DFT results

## cubic perovskite PbSnO3 (Pm-3m), on the lattice of CaSnO3
DFT (PBEsol) results
remark: doubtful
hole mass (harmonic mean over directions): 1.359 m_e

## ordered In$_{0.625}$Ga$_{0.125}$Al$_{0.25}$N (Cm)
r2SCAN meta-GGA results
hole mass (harmonic mean over directions): 0.378 m_e